Computed values

| compound | symmetry | method | modulus of rigidity (G) [GPa] | E [GPa] | Poisson ratio (ν) | density [g/cc] | inverse volume compressibility [GPa] | universal anisotropy index (5G_V/GR + KV/KR − 6) | observed |
|---|---|---|---|---|---|---|---|---|---|
| MgMn2Ge4O12 | #5 | r2SCAN+U | 53.9 | 140 | 0.30 | 4.50 | 114 | 0.18 | - |
| Fe6NiGe | #12 | DFT (r2SCAN) | 47.1 | 129 | 0.37 | 8.14 | 164 | 8.1 | - |
| filled skutterudite PrFe4P12 | - | DFT (r2SCAN) | 130 | 308 | 0.19 | 5.16 | 165 | 0.01 | - |
| CaTi4Ir5 | #123 | DFT (r2SCAN) | 77.9 | 205 | 0.32 | 12.5 | 186 | 0.10 | - |
| Mn2Fe | #15 | DFT (r2SCAN) | 65.6 | 157 | 0.20 | 7.09 | 85.6 | 0.64 | - |
| NaTl2MoF6 | #225 | r2SCAN+U | 22.7 | 59.1 | 0.30 | 6.67 | 49.9 | 0.48 | density 6.45 g/cm³ (elpasolite, powder) |
| K9Y3Si12O32F2 | #2 | DFT (r2SCAN) | 34.2 | 86.0 | 0.26 | 2.86 | 58.0 | 0.42 | - |
| Sr2GeO4 | #11 | DFT (r2SCAN) | 20.9 | 56.3 | 0.35 | 4.70 | 57.5 | 6.7 | - |
| K2ReF8 | Pnma | DFT (r2SCAN) | 13.4 | 34.5 | 0.29 | 4.41 | 27.0 | 0.45 | density 4.35 g/cm³ |
| Y2Ag3ZnAl4 | P-4m2 | DFT (r2SCAN) | 37.3 | 98.2 | 0.32 | 5.75 | 89.8 | 0.24 | - |
| Ca5Pt2In | #140 | DFT (r2SCAN) | 21.6 | 55.2 | 0.28 | 5.28 | 41.7 | 0.57 | - |
| K4CoMo4O15 | P-1 | r2SCAN+U | 20.1 | 52.2 | 0.30 | 3.72 | 40.7 | 0.35 | - |
| Y2Pt3 | #12 | DFT (r2SCAN) | 43.3 | 117 | 0.35 | 12.4 | 130 | 0.69 | - |
| C8H16N6S2 | #15 | r2SCAN+rVV10 | 6.9 | 17.0 | 0.23 | 1.48 | 10.5 | 1.4 | - |
| BaCr2Nb2O11 | #5 | r2SCAN+U | 33.1 | 79.2 | 0.20 | 4.06 | 42.4 | 0.16 | - |
| hexagonal MnNiGe | #194 | DFT (r2SCAN) | 66.7 | 172 | 0.29 | 7.89 | 134 | 0.16 | - |
| BaAg3Ge | #107 | DFT (r2SCAN) | 17.2 | 47.0 | 0.37 | 7.41 | 58.0 | 1.9 | - |
| LaMnGeO5 | #2 | r2SCAN+U | 55.5 | 145 | 0.31 | 5.64 | 122 | 0.56 | - |
| AgCuCrF6 | #15 | r2SCAN+U | 16.6 | 44.9 | 0.35 | 4.56 | 44.5 | 1.1 | - |
| YCuSi | I41md | DFT (r2SCAN) | 57.2 | 145 | 0.27 | 5.33 | 103 | 0.07 | - |
| Ag6Ge2O7 | #4 | DFT (r2SCAN) | 14.4 | 40.4 | 0.40 | 6.89 | 66.7 | 1.1 | - |
| CaRhIr | #74 | DFT (r2SCAN) | 63.8 | 169 | 0.32 | 10.5 | 158 | 0.25 | - |
| Na2ZnB6O11 | #15 | DFT (r2SCAN) | 19.5 | 52.9 | 0.36 | 2.79 | 58.6 | 4.0 | - |
| MnCu4In | #186 | DFT (r2SCAN) | 46.7 | 125 | 0.34 | 8.55 | 127 | 0.16 | - |